Relaxed structures from a DFT study of perovskite SrTiO3 with 1 In for Ti and 1 Nb for Ti in 8 formula units; lowest arrangement found, stress-free

They can include metastable forms, forms that only their symmetry keeps from distorting, and reference structures, such as a clean host or a free molecule. Many lattices were held, and may come from another functional. Learned potentials proposed many of the starting structures, and made any amorphous part.

A crystal, started in the perovskite structure (1 In, 1 Nb, 24 O, 8 Sr and 6 Ti atoms), loosely relaxed in PBEsol with the lattice free:
40
Lattice="7.8802 -0.0019 0.0127 -0.0019 7.8491 -0.0037 0.0127 -0.0037 7.879" pbc="T T T"
O 5.911 5.953 0.014
Sr 3.968 3.975 0.085
Sr 7.817 3.98 0.076
O 1.96 5.61 0.105
Sr 4.005 7.835 0.115
Sr 7.807 7.808 0.064
O 1.912 0.078 1.661
O 0.017 2.061 1.947
O 5.859 3.928 1.899
O 5.988 0.015 2.027
Ti 1.908 1.913 2.002
O 3.963 1.918 1.956
Ti 5.859 1.97 2.028
Ti 1.928 5.824 1.985
O 7.87 5.839 1.987
Ti 5.866 5.895 2.016
O 3.968 5.973 1.96
O 2.043 3.943 2.254
O 1.994 6.262 3.815
O 1.989 1.677 3.908
O 5.941 2.022 3.924
Sr 3.957 3.952 3.937
Sr 7.767 3.958 3.879
O 5.908 5.819 3.916
Sr 3.949 7.844 3.924
Sr 7.802 7.815 3.913
O 1.701 3.837 5.534
O 5.632 -0.001 5.845
O 0.017 1.641 5.918
Nb 1.94 1.97 5.945
O 3.978 2.262 5.884
O 4.068 5.528 5.905
In 1.983 5.895 5.9
O 7.779 6.18 5.906
Ti 5.884 2.029 5.976
O 6.225 3.864 5.972
Ti 5.898 5.966 5.953
O 2.351 0.104 6.186
O 5.928 1.883 7.868
O 1.979 2.3 7.869

A crystal, started in the perovskite structure (1 In, 1 Nb, 24 O, 8 Sr and 6 Ti atoms), relaxed in PBEsol with the lattice free:
40
Lattice="7.8705 0.0046 -0.0117 0.0046 7.8763 -0.0039 -0.0117 -0.0039 7.8728" pbc="T T T"
Sr 3.965 0.018 0.012
O 5.905 1.881 0.018
O 2.049 2.244 0.033
Sr 3.96 4.023 -0.005
Sr 7.797 3.996 0.019
O 5.997 5.955 0.023
Sr 7.785 0.028 0.074
O 1.939 5.53 0.127
O 2.045 7.86 1.685
Ti 5.863 2.012 1.917
Ti 1.934 2.051 1.945
O 5.982 3.912 1.918
O 3.982 5.832 1.91
Ti 1.948 5.999 1.95
Ti 5.889 5.958 1.922
O 0.031 1.882 1.958
O 3.967 2.002 2.028
O 0.007 5.953 2.03
O 5.873 7.865 2.029
O 1.93 3.864 2.278
Sr 4.011 4.025 3.823
O 2.051 6.18 3.833
Sr 7.84 7.866 3.848
O 1.946 1.633 3.947
O 5.958 2.006 3.948
Sr 7.802 3.99 3.868
O 5.868 5.842 3.921
Sr 3.986 7.864 3.855
O 2.346 3.817 5.636
Ti 5.857 2.036 5.847
O 7.771 5.53 5.846
O 6.234 7.861 5.842
O 3.975 1.624 5.891
Nb 1.947 1.955 5.876
O 0.017 2.242 5.939
In 1.971 5.891 5.914
Ti 5.934 6.009 5.857
O 5.636 3.861 5.962
O 4.068 6.175 5.993
O 1.707 0.073 6.272

A crystal, started in the perovskite structure (1 In, 1 Nb, 24 O, 8 Sr and 6 Ti atoms), relaxed in r2SCAN+rVV10 with the lattice free:
40
Lattice="7.8816 0.0025 -0.0126 0.0025 7.8837 -0.0048 -0.0126 -0.0048 7.8831" pbc="T T T"
O 5.925 1.894 0.016
O 2.028 2.232 0.027
Sr 3.973 4.01 0.008
Sr 7.819 3.994 0.029
O 5.965 5.953 0.02
Sr 3.98 7.884 0.008
Sr 7.805 0.016 0.068
O 1.97 5.565 0.119
O 2.042 7.869 1.7
Ti 5.878 2.008 1.924
O 5.982 3.915 1.925
O 3.984 5.847 1.942
Ti 5.904 5.956 1.933
O 0.029 1.893 1.972
Ti 1.942 2.046 1.956
O 3.972 2.001 2.006
O 0.003 5.952 1.996
Ti 1.958 6 1.952
O 5.884 7.871 2.021
O 1.938 3.868 2.256
Sr 4.018 4.022 3.843
O 2.011 6.165 3.835
O 1.963 1.653 3.946
Sr 7.829 3.997 3.882
O 5.905 5.852 3.922
Sr 3.992 7.865 3.864
Sr 7.852 7.87 3.864
O 5.945 2.001 3.952
O 2.312 3.825 5.644
O 3.974 1.647 5.913
Nb 1.954 1.956 5.89
Ti 5.874 2.034 5.86
O 0.01 2.23 5.929
O 7.78 5.562 5.882
In 1.972 5.895 5.919
Ti 5.938 6.005 5.874
O 6.214 7.869 5.857
O 5.653 3.865 5.962
O 4.065 6.165 5.953
O 1.71 0.07 6.244

A crystal, started in the perovskite structure (1 In, 1 Nb, 24 O, 8 Sr and 6 Ti atoms), relaxed in LDA with the lattice free:
40
Lattice="7.7972 0.005 -0.0191 0.005 7.7812 -0.0044 -0.0191 -0.0044 7.7982" pbc="T T T"
O 5.863 1.863 -0.004
O 1.991 2.242 0.017
Sr 3.944 3.948 0.022
Sr 7.746 3.937 0.036
O 5.883 5.894 0.005
Sr 3.957 7.775 0.015
Sr 7.713 0.012 0.08
O 1.959 5.454 0.113
O 2.027 7.778 1.64
Ti 5.845 1.969 1.925
O 5.922 3.876 1.88
O 3.931 5.763 1.93
Ti 1.959 5.91 1.93
Ti 5.859 5.864 1.924
O 7.794 5.895 1.936
O 0.012 1.859 1.952
Ti 1.95 2.006 1.952
O 3.913 1.995 1.962
O 5.801 7.779 2.001
O 1.901 3.833 2.255
Sr 7.755 3.942 3.841
Sr 3.997 3.956 3.791
O 1.96 6.136 3.789
Sr 3.96 7.761 3.827
Sr 7.774 7.771 3.824
O 1.94 1.602 3.889
O 5.856 1.996 3.891
O 5.851 5.765 3.869
O 2.303 3.781 5.527
Nb 1.943 1.932 5.84
Ti 5.826 2.002 5.82
O -0.006 2.237 5.843
O 7.688 5.454 5.821
Ti 5.869 5.913 5.823
O 6.169 7.779 5.773
O 3.919 1.6 5.852
O 5.553 3.832 5.9
In 1.946 5.819 5.852
O 4.013 6.136 5.862
O 1.634 0.069 6.194
